Calculated properties

According to HSE06, tetragonal EuOBr in P4/nmm has a computed energy gap of 2.32 eV.